First-principles data

ordered In0.5Ga0.5As0.5P0.5 (P3m1, No. 156); SevenNet-l3i5 (machine-learned potential); cell volume per atom: 25.2 Å³/atom